Calculated properties

According to r2SCAN meta-GGA, copper titanium nitride (CuTi27N21) (space group Cm, no. 8) has an E_form of -1.68 eV atom⁻¹.
According to r²SCAN+U, high-temperature Na2Ti3Cl8 has a G-modulus of 10 GPa and a Young's modulus (Y) of 26 GPa.
According to r2SCAN meta-GGA, dinickel germanide (space group P21/m, no. 11) has a theoretical band gap of 0.00 eV.
At the the study of a defect (r²SCAN, against HSE06's band edges, with one trapped carrier's self-interaction removed) level, Y on Sc's site in ScIrO3 (space group R-3) shows a ΔEf of the defect at midgap under optimal growth conditions for its formation of 0.38 eV.
At the r2SCAN meta-GGA level, the Fe-Zn compound Fe9Zn (space group R-3m, no. 166) shows a G-modulus of 55 GPa and a Young's modulus (Y) of 148 GPa.
According to r²SCAN+rVV10, yellow indium monochloride has a theoretical band gap of 2.24 eV.
According to r²SCAN+rVV10, ordered Ba0.5Sr0.5O2 (space group P21/m, no. 11) has a net magnetization of 0.00 μB/atom.
According to learned potential, on a structure that it relaxed and DFT didn't, the (001) facet of Nb-Pd-Pt-Au compound Nb7Pd4Pt12Au4 (space group Cm, no. 8) (slab: large) has a ΔE_H* (MLFF energy and relaxation, not DFT-relaxed) of -0.34 eV, a MLIP adsorption energy of OH at the MLIP-relaxed geometry, without DFT relaxation of 0.85 eV and a MLIP-predicted ΔE_H* − ΔE_OH* on a structure relaxed with the MLIP only of -1.20 eV.